Relaxed structures from a DFT study of Ga on In's site beside a vacancy of Se in free-standing monolayer InSe

They can include metastable forms and reference structures, such as a clean host or a free molecule. Learned potentials proposed many of the starting structures, and made any amorphous part.

A slab (GaIn71Se71, charge +2), relaxed in HSE06:
143
Lattice="24.2335 0 0 -12.1167 20.9868 0 0 0 21" pbc="T T F"
Se 4.09 2.321 7.796
Se 20.143 2.322 7.795
Se -2.026 5.879 7.815
Se 2.026 5.879 7.816
Se -8.061 16.296 7.843
Se 8.061 16.296 7.842
Se 12.117 16.284 7.824
Se -10.081 19.784 7.823
Se -6.039 19.805 7.845
Se 6.039 19.806 7.843
Se 10.082 19.785 7.821
Se 0 2.276 7.922
Se 8.088 2.327 7.88
Se 12.116 2.326 7.884
Se 16.144 2.327 7.878
Se 6.067 5.832 7.879
Se 10.1 5.823 7.883
Se 14.133 5.824 7.883
Se 18.166 5.832 7.878
Se -4.043 9.334 7.879
Se 0 9.342 7.87
Se 4.042 9.333 7.879
Se 8.078 9.321 7.878
Se 12.117 9.316 7.88
Se 16.155 9.321 7.878
Se -6.054 12.817 7.875
Se -2.019 12.827 7.875
Se 2.018 12.827 7.874
Se 6.054 12.817 7.874
Se 10.092 12.806 7.868
Se 14.142 12.806 7.869
Se -4.032 16.315 7.87
Se 0 16.321 7.875
Se 4.031 16.315 7.868
Se -2.015 19.817 7.88
Se 2.015 19.817 7.879
In 2.074 3.524 8.928
In 22.158 3.524 8.927
In 12.117 20.875 9.043
In -8.055 20.971 9.049
In 8.055 20.971 9.048
In 6.089 3.504 9.116
In 10.11 3.498 9.141
In 14.123 3.498 9.14
In 18.143 3.504 9.114
In 0 7.02 9.092
In 4.064 7.015 9.119
In 8.097 7.001 9.138
In 12.116 6.992 9.142
In 16.136 7.001 9.138
In 20.169 7.015 9.118
In -2.025 10.509 9.13
In 2.025 10.509 9.13
In 6.071 10.495 9.135
In 10.101 10.48 9.135
In 14.133 10.48 9.135
In 18.162 10.495 9.136
In -4.038 13.988 9.133
In 0 13.994 9.133
In 4.038 13.988 9.131
In 8.077 13.97 9.123
In 12.117 13.956 9.112
In 16.157 13.971 9.124
In 10.092 17.428 9.064
In 14.143 17.426 9.067
In -6.051 17.47 9.109
In -2.016 17.483 9.133
In 2.016 17.482 9.132
In 6.05 17.47 9.108
In -4.029 20.976 9.127
In 0 20.982 9.142
In 4.028 20.977 9.125
In 2.469 3.764 11.696
In 21.761 3.766 11.695
Ga 12.117 20.395 11.656
In 4.027 0.008 11.841
In 20.208 0.007 11.839
In 6.119 3.507 11.93
In 10.112 3.498 11.942
In 14.121 3.498 11.941
In 18.114 3.507 11.929
In 0 7.015 11.891
In 4.086 7.049 11.933
In 8.101 7.004 11.94
In 12.117 6.993 11.945
In 16.133 7.004 11.94
In 20.148 7.049 11.932
In -2.02 10.511 11.93
In 2.02 10.511 11.93
In 6.078 10.506 11.937
In 10.101 10.482 11.937
In 14.132 10.482 11.937
In 18.155 10.506 11.937
In 12.117 13.949 11.915
In -4.042 13.995 11.934
In 0 13.998 11.935
In 4.042 13.996 11.932
In 8.084 13.979 11.926
In 16.15 13.98 11.927
In 10.105 17.397 11.869
In 14.128 17.395 11.872
In -6.063 17.485 11.909
In -2.02 17.486 11.933
In 2.02 17.486 11.932
In 6.063 17.485 11.908
In -4.05 20.972 11.928
In 0 20.981 11.943
In 4.05 20.973 11.926
Se -10.23 19.87 13.032
Se 10.23 19.87 13.033
Se 4.017 2.321 13.175
Se 8.077 2.318 13.195
Se 12.117 2.324 13.205
Se 16.156 2.318 13.193
Se 20.216 2.32 13.173
Se -2.013 5.824 13.184
Se 2.013 5.824 13.184
Se 6.06 5.827 13.19
Se 10.097 5.823 13.204
Se 14.136 5.823 13.203
Se 18.174 5.826 13.188
Se -4.04 9.34 13.195
Se 0 9.31 13.175
Se 4.04 9.341 13.195
Se 8.079 9.326 13.201
Se 12.117 9.323 13.199
Se 16.155 9.325 13.201
Se -6.065 12.834 13.193
Se -2.021 12.829 13.192
Se 2.021 12.829 13.192
Se 6.064 12.835 13.191
Se 10.098 12.82 13.187
Se 14.135 12.82 13.187
Se -8.094 16.338 13.176
Se -4.056 16.334 13.183
Se 0 16.327 13.192
Se 4.056 16.334 13.182
Se 8.095 16.339 13.173
Se 12.116 16.301 13.17
Se -6.126 19.834 13.155
Se -2.035 19.82 13.19
Se 2.036 19.819 13.189
Se 6.126 19.834 13.152

A slab (GaIn71Se71, charge +1, net moment 1 μB), relaxed in HSE06:
143
Lattice="24.2335 0 0 -12.1167 20.9868 0 0 0 21" pbc="T T F"
Se 0 2.272 7.77
Se 4.049 2.332 7.847
Se 20.184 2.332 7.845
Se 12.117 16.273 7.839
Se -10.08 19.776 7.828
Se 6.041 19.811 7.85
Se 10.081 19.777 7.828
Se 8.068 2.336 7.915
Se 12.117 2.337 7.927
Se 16.165 2.337 7.914
Se 6.056 5.829 7.896
Se 10.095 5.82 7.922
Se 14.139 5.82 7.922
Se 18.178 5.83 7.896
Se -2.008 5.866 7.865
Se 2.008 5.865 7.865
Se -4.034 9.333 7.898
Se 4.034 9.332 7.898
Se 8.072 9.313 7.909
Se 12.117 9.307 7.913
Se 16.161 9.313 7.909
Se 0 9.36 7.874
Se -6.053 12.815 7.899
Se -2.019 12.84 7.895
Se 2.019 12.84 7.894
Se 6.053 12.815 7.899
Se 10.09 12.797 7.893
Se 14.144 12.797 7.894
Se -8.062 16.295 7.862
Se -4.034 16.326 7.891
Se 0 16.336 7.898
Se 4.034 16.326 7.89
Se 8.062 16.295 7.861
Se -6.042 19.811 7.852
Se -2.019 19.831 7.906
Se 2.018 19.831 7.905
In -1.994 3.495 8.995
In 1.993 3.494 8.997
In 12.117 20.944 8.991
In -4.045 7.005 9.143
In 0 7.047 9.136
In 4.044 7.004 9.144
In -2.018 10.513 9.147
In 2.018 10.513 9.147
In 4.039 13.997 9.15
In 8.075 13.972 9.143
In 12.117 13.953 9.132
In 16.158 13.972 9.145
In 10.097 17.434 9.08
In 14.137 17.434 9.08
In -6.058 17.486 9.126
In 6.058 17.487 9.124
In -8.064 20.97 9.068
In 4.045 20.983 9.149
In 8.063 20.971 9.066
In 12.117 0.002 9.17
In 6.049 3.505 9.152
In 10.092 3.493 9.18
In 14.141 3.493 9.18
In 18.184 3.505 9.152
In 8.075 6.987 9.168
In 12.117 6.981 9.176
In 16.158 6.987 9.168
In -6.057 10.488 9.16
In 6.057 10.488 9.159
In 10.095 10.47 9.162
In 14.138 10.471 9.162
In -4.039 13.997 9.151
In 0 14.005 9.152
In -2.02 17.496 9.153
In 2.019 17.496 9.153
In -4.045 20.983 9.15
Ga 12.116 20.533 11.624
In -1.78 3.529 11.825
In 1.778 3.528 11.827
In 3.995 0.035 11.853
In 20.24 0.034 11.851
In -4.027 6.99 11.943
In 4.026 6.99 11.943
In 0 7.059 11.933
In -2.02 10.52 11.948
In 2.02 10.52 11.948
In 12.116 13.946 11.934
In -4.046 14.009 11.95
In 4.046 14.009 11.949
In 8.083 13.984 11.946
In 16.151 13.984 11.947
In 10.12 17.415 11.879
In 14.114 17.414 11.879
In -6.078 17.508 11.926
In 6.078 17.508 11.924
In 8.039 0.004 11.951
In 12.117 0.004 11.97
In 16.194 0.004 11.95
In 5.969 3.502 11.954
In 10.071 3.489 11.982
In 14.162 3.489 11.982
In 18.264 3.502 11.953
In 8.065 6.981 11.969
In 12.117 6.977 11.977
In 16.168 6.981 11.969
In -6.054 10.488 11.961
In 6.054 10.488 11.96
In 10.093 10.47 11.962
In 14.14 10.47 11.962
In 0 14.013 11.952
In -2.027 17.504 11.953
In 2.027 17.504 11.953
Se -10.263 19.883 13.008
Se 10.262 19.882 13.009
Se 3.818 2.355 13.099
Se 20.416 2.354 13.097
Se 8 2.334 13.202
Se 12.117 2.334 13.222
Se 16.233 2.334 13.202
Se -1.972 5.797 13.16
Se 1.972 5.797 13.16
Se 6.022 5.819 13.215
Se 10.083 5.821 13.23
Se 14.15 5.821 13.23
Se 18.212 5.819 13.215
Se -4.02 9.319 13.202
Se 4.021 9.319 13.201
Se 8.066 9.316 13.218
Se 12.116 9.315 13.221
Se 16.167 9.315 13.218
Se 0 9.36 13.212
Se -6.061 12.832 13.204
Se -2.024 12.848 13.204
Se 2.025 12.848 13.204
Se 6.061 12.832 13.203
Se 10.095 12.814 13.203
Se 14.138 12.814 13.204
Se -8.103 16.346 13.186
Se 0 16.346 13.206
Se 8.104 16.346 13.183
Se 12.116 16.297 13.183
Se -4.066 16.35 13.195
Se 4.066 16.35 13.194
Se -2.048 19.838 13.206
Se 2.048 19.838 13.206
Se -6.151 19.851 13.173
Se 6.152 19.85 13.17

A slab (GaIn71Se71), relaxed in HSE06:
143
Lattice="24.2335 0 0 -12.1167 20.9868 0 0 0 21" pbc="T T F"
Se -0.001 2.328 7.767
Se 4.012 2.353 7.833
Se 20.22 2.353 7.836
Se -2.004 5.846 7.839
Se 2.004 5.847 7.836
Se 12.116 16.279 7.844
Se 8.059 2.345 7.928
Se 12.117 2.345 7.94
Se 16.174 2.345 7.929
Se 6.049 5.827 7.899
Se 10.093 5.823 7.933
Se 14.141 5.822 7.933
Se 18.185 5.827 7.9
Se -4.035 9.336 7.893
Se 4.034 9.337 7.893
Se 8.071 9.313 7.916
Se 12.116 9.308 7.925
Se 16.162 9.312 7.916
Se 0 9.365 7.862
Se -6.055 12.821 7.902
Se 6.055 12.821 7.903
Se 10.09 12.799 7.903
Se 14.142 12.799 7.903
Se -2.02 12.85 7.891
Se 2.02 12.85 7.891
Se -8.068 16.305 7.868
Se -4.037 16.335 7.894
Se 0 16.346 7.901
Se 4.037 16.335 7.895
Se 8.067 16.305 7.87
Se -10.097 19.799 7.853
Se -6.049 19.822 7.855
Se -2.019 19.84 7.91
Se 2.02 19.84 7.911
Se 6.049 19.822 7.858
Se 10.096 19.799 7.854
In -0.001 0.055 9.005
In 4.044 0.027 9.065
In 20.19 0.027 9.068
In -1.985 3.513 9.139
In 1.985 3.514 9.135
In 6.002 3.493 9.148
In -4.005 6.988 9.126
In 0 7.021 9.107
In 4.005 6.988 9.125
In -2.013 10.51 9.136
In 2.012 10.51 9.136
In -8.075 13.982 9.146
In -4.039 14.003 9.149
In 0 14.01 9.149
In 4.039 14.003 9.15
In 8.075 13.982 9.148
In 12.117 13.964 9.138
In -6.064 17.502 9.126
In 6.064 17.502 9.128
In 10.103 17.46 9.084
In 14.13 17.46 9.083
In 8.063 0.003 9.154
In 12.117 0.007 9.176
In 16.17 0.003 9.155
In 10.083 3.494 9.19
In 14.15 3.494 9.19
In 18.231 3.493 9.15
In 8.058 6.98 9.172
In 12.117 6.978 9.186
In 16.175 6.98 9.173
In -6.049 10.486 9.159
In 6.048 10.487 9.159
In 10.091 10.47 9.169
In 14.142 10.47 9.169
In -2.022 17.505 9.155
In 2.022 17.505 9.156
Ga 12.118 20.634 11.646
In 3.977 0.057 11.854
In 20.257 0.057 11.856
In -1.527 3.407 11.94
In 1.527 3.405 11.935
In -3.976 6.955 11.925
In -0.001 7.037 11.91
In 3.976 6.955 11.924
In -2.015 10.514 11.935
In 2.015 10.514 11.936
In -4.045 14.013 11.947
In 0 14.015 11.948
In 4.045 14.013 11.948
In 8.08 13.989 11.949
In 12.117 13.953 11.939
In 16.153 13.989 11.948
In 10.126 17.437 11.881
In 14.107 17.436 11.88
In -6.084 17.522 11.925
In 6.083 17.522 11.927
In 8.027 0.012 11.954
In 12.117 0.01 11.975
In 16.206 0.013 11.955
In 5.887 3.489 11.952
In 10.054 3.488 11.99
In 14.179 3.488 11.991
In 18.346 3.489 11.953
In 8.042 6.968 11.972
In 12.117 6.971 11.986
In 16.192 6.968 11.972
In -6.041 10.48 11.958
In 6.04 10.48 11.958
In 10.087 10.465 11.968
In 14.146 10.465 11.968
In -2.03 17.513 11.954
In 2.029 17.513 11.955
Se -10.265 19.888 13.008
Se 10.266 19.888 13.009
Se 3.757 2.35 13.111
Se 20.475 2.349 13.114
Se -1.953 5.777 13.149
Se 1.953 5.776 13.145
Se 7.969 2.344 13.19
Se 12.117 2.341 13.224
Se 16.264 2.344 13.192
Se 5.996 5.815 13.204
Se 10.075 5.823 13.233
Se 14.158 5.824 13.233
Se 18.238 5.815 13.205
Se -4.011 9.306 13.183
Se 4.011 9.305 13.183
Se 8.057 9.311 13.217
Se 12.117 9.316 13.224
Se 16.176 9.311 13.216
Se 0 9.356 13.192
Se -6.059 12.831 13.2
Se -2.025 12.849 13.196
Se 2.024 12.849 13.196
Se 6.059 12.831 13.2
Se 10.094 12.814 13.204
Se 14.14 12.814 13.203
Se 12.117 16.3 13.185
Se -8.108 16.351 13.18
Se -4.069 16.356 13.191
Se 0 16.351 13.202
Se 4.069 16.355 13.192
Se 8.108 16.351 13.181
Se -2.051 19.845 13.208
Se 2.051 19.845 13.208
Se -6.159 19.858 13.171
Se 6.159 19.858 13.172

A slab (GaIn71Se71), relaxed in HSE06:
143
Lattice="24.2335 0 0 -12.1167 20.9868 0 0 0 21" pbc="T T F"
Se 0 2.326 7.776
Se 4.012 2.35 7.829
Se 20.221 2.35 7.829
Se -2.003 5.845 7.832
Se 2.002 5.845 7.832
Se 12.117 16.275 7.834
Se -10.095 19.795 7.842
Se 6.05 19.82 7.85
Se 10.095 19.795 7.841
Se 8.058 2.342 7.921
Se 12.117 2.341 7.931
Se 16.175 2.342 7.92
Se 6.047 5.824 7.894
Se 10.092 5.819 7.924
Se 14.141 5.819 7.924
Se 18.186 5.823 7.894
Se -4.034 9.333 7.887
Se 4.034 9.333 7.887
Se 8.071 9.309 7.907
Se 12.117 9.304 7.915
Se 16.163 9.309 7.907
Se 0 9.36 7.86
Se -6.055 12.818 7.894
Se -2.02 12.846 7.885
Se 2.02 12.846 7.885
Se 6.055 12.818 7.894
Se 10.09 12.795 7.893
Se 14.143 12.795 7.893
Se -8.067 16.301 7.859
Se -4.037 16.332 7.887
Se 0 16.342 7.894
Se 4.037 16.332 7.887
Se 8.067 16.301 7.859
Se -6.05 19.82 7.85
Se -2.02 19.836 7.902
Se 2.02 19.836 7.902
In 0 0.044 8.997
In 4.042 0.024 9.06
In 8.064 0 9.147
In 16.17 0 9.147
In 20.191 0.024 9.06
In -1.991 3.514 9.137
In 1.99 3.514 9.137
In 6.002 3.489 9.143
In 18.231 3.489 9.143
In -4.004 6.986 9.12
In 0 7.016 9.105
In 4.004 6.986 9.12
In -2.013 10.507 9.131
In 2.013 10.507 9.131
In -4.039 14 9.141
In 0 14.007 9.142
In 4.039 14 9.142
In 8.075 13.979 9.138
In 12.117 13.959 9.127
In 16.158 13.979 9.138
In -6.065 17.498 9.119
In -2.022 17.502 9.147
In 2.022 17.502 9.148
In 6.064 17.498 9.119
In 10.103 17.456 9.074
In 14.13 17.456 9.074
In 12.117 0.004 9.168
In 10.083 3.491 9.182
In 14.15 3.491 9.182
In 8.058 6.977 9.164
In 12.117 6.975 9.177
In 16.175 6.977 9.164
In -6.049 10.484 9.151
In 6.049 10.484 9.151
In 10.091 10.466 9.159
In 14.143 10.466 9.159
Ga 12.117 20.613 11.636
In 3.974 0.055 11.849
In 20.259 0.055 11.849
In 8.027 0.01 11.947
In 16.206 0.01 11.947
In -1.526 3.411 11.936
In 1.525 3.411 11.936
In 5.885 3.484 11.947
In 18.349 3.484 11.947
In -3.977 6.954 11.919
In 0 7.037 11.909
In 3.976 6.954 11.919
In -2.017 10.513 11.93
In 2.016 10.513 11.93
In 12.117 13.949 11.928
In -4.046 14.011 11.94
In 0 14.012 11.942
In 4.046 14.011 11.94
In 8.081 13.985 11.939
In 16.153 13.985 11.939
In 10.124 17.431 11.871
In 14.11 17.431 11.871
In -6.084 17.519 11.918
In -2.03 17.511 11.947
In 2.029 17.511 11.947
In 6.084 17.519 11.918
In 12.117 0.007 11.967
In 10.053 3.485 11.982
In 14.18 3.485 11.982
In 8.042 6.965 11.964
In 12.117 6.968 11.977
In 16.192 6.965 11.964
In -6.041 10.478 11.95
In 6.041 10.478 11.95
In 10.087 10.462 11.958
In 14.147 10.462 11.958
Se -10.265 19.879 13.003
Se 10.265 19.879 13.003
Se 3.756 2.346 13.108
Se 20.478 2.347 13.108
Se -1.955 5.78 13.146
Se 1.955 5.78 13.146
Se 7.969 2.341 13.184
Se 12.117 2.338 13.215
Se 16.264 2.342 13.184
Se 5.996 5.811 13.197
Se 10.076 5.82 13.224
Se 14.158 5.82 13.224
Se 18.237 5.811 13.197
Se -4.013 9.305 13.177
Se 4.013 9.305 13.177
Se 8.058 9.308 13.208
Se 12.117 9.312 13.215
Se 16.175 9.308 13.208
Se 0 9.357 13.187
Se -6.06 12.828 13.192
Se -2.025 12.848 13.19
Se 2.025 12.848 13.19
Se 6.059 12.828 13.192
Se 10.094 12.81 13.194
Se 14.139 12.81 13.194
Se -8.107 16.346 13.173
Se 0 16.349 13.195
Se 8.107 16.346 13.173
Se 12.117 16.296 13.174
Se -4.069 16.353 13.184
Se 4.069 16.353 13.184
Se -2.051 19.842 13.2
Se 2.051 19.842 13.2
Se -6.16 19.855 13.163
Se 6.16 19.855 13.163

A slab (GaIn71Se71, charge -1, net moment 1 μB), relaxed in HSE06:
143
Lattice="24.2335 0 0 -12.1167 20.9868 0 0 0 21" pbc="T T F"
Se 0 2.253 7.771
Se 4.007 2.341 7.849
Se 20.226 2.341 7.848
Se 12.117 16.285 7.822
Se -10.074 19.79 7.785
Se 10.074 19.79 7.785
Se 8.053 2.342 7.934
Se 12.117 2.341 7.942
Se 16.18 2.342 7.933
Se -1.995 5.813 7.884
Se 1.995 5.813 7.885
Se 6.04 5.819 7.913
Se 10.09 5.817 7.933
Se 14.143 5.817 7.932
Se 18.193 5.819 7.913
Se -4.027 9.317 7.905
Se 0 9.337 7.891
Se 4.027 9.317 7.905
Se 8.068 9.305 7.913
Se 12.117 9.301 7.915
Se 16.166 9.305 7.913
Se -6.049 12.809 7.895
Se -2.017 12.834 7.898
Se 2.017 12.834 7.898
Se 6.049 12.809 7.895
Se 10.089 12.794 7.886
Se 14.144 12.794 7.885
Se -8.063 16.294 7.853
Se -4.034 16.327 7.891
Se 0 16.336 7.901
Se 4.034 16.327 7.891
Se 8.063 16.295 7.853
Se -6.049 19.819 7.86
Se -2.019 19.835 7.907
Se 2.019 19.835 7.907
Se 6.049 19.819 7.859
In 4.014 0.002 9.075
In 20.219 0.003 9.074
In -8.074 13.982 9.133
In -4.04 13.996 9.146
In 4.04 13.996 9.146
In 8.074 13.982 9.133
In 12.117 13.98 9.114
In -6.071 17.496 9.121
In 6.071 17.496 9.121
In 10.102 17.489 9.062
In 14.131 17.489 9.062
In 12.117 20.933 9.103
In 12.117 -0.001 9.174
In -1.94 3.442 9.16
In 1.94 3.442 9.161
In 5.984 3.478 9.161
In 10.078 3.487 9.191
In 14.156 3.487 9.191
In 18.249 3.478 9.16
In -3.994 6.968 9.151
In 0 6.99 9.156
In 3.994 6.968 9.151
In 8.052 6.973 9.173
In 12.117 6.975 9.18
In 16.181 6.973 9.173
In -6.043 10.478 9.156
In -2.011 10.495 9.15
In 2.011 10.495 9.151
In 6.042 10.478 9.156
In 10.09 10.473 9.156
In 14.143 10.473 9.156
In 0 14.001 9.151
In -2.024 17.499 9.152
In 2.024 17.499 9.152
In -4.06 20.982 9.154
In 4.06 20.982 9.153
Ga 0.001 0.108 11.808
In 3.931 0.039 11.871
In 20.303 0.039 11.871
In -3.976 6.965 11.949
In 3.975 6.965 11.95
In -2.016 10.513 11.95
In 2.016 10.513 11.95
In -8.085 14.003 11.932
In -4.05 14.014 11.945
In 4.05 14.014 11.945
In 8.085 14.003 11.932
In 12.117 13.981 11.912
In -6.098 17.519 11.921
In 6.098 17.519 11.92
In 10.136 17.514 11.859
In 14.098 17.513 11.858
In 8.019 0.007 11.952
In 12.117 0.005 11.972
In 16.214 0.007 11.952
In -1.483 3.405 11.972
In 1.481 3.402 11.972
In 5.865 3.48 11.963
In 10.048 3.483 11.99
In 14.186 3.483 11.99
In 18.368 3.48 11.963
In 0 7.025 11.962
In 8.04 6.966 11.972
In 12.117 6.97 11.979
In 16.193 6.966 11.971
In -6.044 10.487 11.954
In 6.043 10.487 11.955
In 10.089 10.474 11.954
In 14.145 10.474 11.954
In 0 14.015 11.951
In -2.033 17.512 11.951
In 2.033 17.512 11.951
Se -10.264 19.881 13.017
Se 10.265 19.883 13.016
Se 3.748 2.349 13.123
Se 20.485 2.349 13.123
Se 12.117 16.317 13.141
Se 7.967 2.341 13.19
Se 12.117 2.337 13.219
Se 16.266 2.341 13.19
Se -1.976 5.804 13.189
Se 1.975 5.803 13.188
Se 6.005 5.814 13.212
Se 10.078 5.822 13.229
Se 14.155 5.822 13.229
Se 18.228 5.814 13.211
Se -4.023 9.324 13.196
Se 4.023 9.324 13.197
Se 8.064 9.314 13.208
Se 12.117 9.317 13.21
Se 16.17 9.314 13.207
Se 0 9.37 13.212
Se -6.066 12.835 13.192
Se 6.066 12.835 13.192
Se 10.1 12.82 13.182
Se 14.133 12.82 13.182
Se -2.027 12.856 13.199
Se 2.027 12.856 13.199
Se -8.118 16.347 13.158
Se 8.118 16.348 13.158
Se -4.07 16.355 13.185
Se 0 16.352 13.199
Se 4.071 16.356 13.184
Se -2.05 19.843 13.205
Se 2.05 19.843 13.205
Se -6.156 19.854 13.161
Se 6.156 19.855 13.161

A slab (GaIn71Se71, charge -1, net moment 1 μB), relaxed in HSE06:
143
Lattice="24.2335 0 0 -12.1167 20.9868 0 0 0 21" pbc="T T F"
Se 0.039 2.278 7.753
Se 4.043 2.352 7.83
Se 12.115 16.297 7.845
Se -10.103 19.813 7.822
Se 10.066 19.803 7.817
Se 8.074 2.349 7.933
Se 20.237 2.334 7.877
Se -1.99 5.79 7.928
Se 6.06 5.837 7.909
Se 10.108 5.827 7.941
Se 18.204 5.817 7.939
Se 2.01 5.852 7.86
Se -4.027 9.305 7.941
Se -0.007 9.337 7.906
Se 4.032 9.337 7.909
Se 8.08 9.321 7.919
Se 12.129 9.312 7.935
Se 16.173 9.307 7.945
Se -6.058 12.811 7.933
Se -2.03 12.833 7.92
Se 2.005 12.834 7.914
Se 6.046 12.82 7.901
Se 10.095 12.808 7.902
Se 14.146 12.804 7.914
Se -8.081 16.311 7.89
Se -4.049 16.329 7.911
Se -0.016 16.335 7.919
Se 4.018 16.325 7.904
Se 8.051 16.302 7.863
Se -6.059 19.826 7.872
Se -2.029 19.836 7.924
Se 2.006 19.833 7.922
Se 6.034 19.816 7.871
Se 12.127 2.344 7.952
Se 16.186 2.341 7.95
Se 14.157 5.822 7.953
In 4.009 0.024 9.077
In 20.197 -0.001 9.105
In 24.21 -0.002 9.118
In 1.981 3.481 9.118
In 4.01 6.985 9.143
In 8.071 13.99 9.142
In 12.118 13.992 9.138
In -6.079 17.508 9.143
In 6.055 17.495 9.132
In 10.09 17.492 9.075
In 14.116 17.513 9.097
In 8.049 0.006 9.163
In 12.108 0.004 9.187
In -1.911 3.415 9.191
In 6.01 3.494 9.153
In 10.092 3.496 9.198
In 14.164 3.489 9.207
In 18.255 3.474 9.185
In -3.985 6.956 9.195
In 0.011 6.99 9.169
In 8.07 6.989 9.176
In 12.131 6.983 9.197
In 16.196 6.972 9.201
In -6.037 10.477 9.193
In -2.013 10.494 9.176
In 2.006 10.494 9.163
In 6.051 10.491 9.161
In 10.1 10.485 9.17
In 14.152 10.48 9.184
In -8.08 13.996 9.168
In -4.046 14.001 9.173
In -0.012 14 9.17
In 4.03 13.994 9.158
In -2.037 17.502 9.17
In 2.009 17.499 9.167
In 4.048 20.98 9.168
Ga 24.022 0.177 11.814
In 20.234 0.017 11.903
In 3.902 0.079 11.87
In 4.01 6.995 11.941
In 8.075 14 11.941
In 12.119 14 11.937
In -6.118 17.54 11.941
In 6.066 17.506 11.933
In 10.101 17.489 11.869
In 14.046 17.596 11.893
In 7.999 0.02 11.962
In 12.097 0.008 11.986
In 16.183 0 11.967
In -1.36 3.109 11.965
In 1.63 3.518 11.954
In 5.914 3.505 11.955
In 10.065 3.493 11.997
In 14.19 3.483 12.006
In 18.371 3.462 11.987
In -3.926 6.898 11.994
In -0.005 6.993 11.973
In 8.065 6.986 11.974
In 12.134 6.98 11.995
In 16.216 6.962 12
In -6.03 10.476 11.992
In -2.019 10.501 11.975
In 2.005 10.5 11.963
In 6.052 10.499 11.959
In 10.101 10.488 11.968
In 14.156 10.483 11.982
In -8.099 14.032 11.967
In -4.06 14.019 11.972
In -0.016 14.009 11.969
In 4.033 14.003 11.956
In -2.054 17.514 11.969
In 2.009 17.506 11.966
Se -10.371 20.02 12.983
Se 20.467 2.314 13.143
Se 3.81 2.388 13.132
Se -1.918 5.648 13.141
Se 10.183 19.838 13.053
Se 12.119 2.34 13.234
Se 16.258 2.331 13.208
Se 7.987 2.354 13.201
Se 6.03 5.836 13.209
Se 10.092 5.832 13.238
Se 14.166 5.823 13.247
Se 18.241 5.795 13.242
Se 2.021 5.859 13.219
Se -4.008 9.285 13.219
Se -0.005 9.345 13.225
Se 4.035 9.339 13.203
Se 8.073 9.329 13.216
Se 12.123 9.326 13.229
Se 16.175 9.312 13.237
Se -6.077 12.842 13.215
Se -2.039 12.849 13.222
Se 2.012 12.844 13.211
Se 6.058 12.838 13.204
Se 10.098 12.834 13.195
Se 14.129 12.832 13.212
Se -0.023 16.348 13.216
Se 4.043 16.341 13.199
Se 8.088 16.337 13.174
Se 12.099 16.339 13.168
Se -8.159 16.4 13.172
Se -4.094 16.365 13.207
Se -2.075 19.849 13.216
Se 2.02 19.837 13.221
Se 6.101 19.827 13.192
Se -6.192 19.882 13.169
